{"compound": "PtPdIn", "space_group": "C2/m", "system": "neutral Pt vacancy (next to 4 In, 6 Pd and 2 Pt), 36-atom cell", "method": "r2SCAN", "density of states within about 0.4 eV of the Fermi level [states/eV per atom]": 0.326}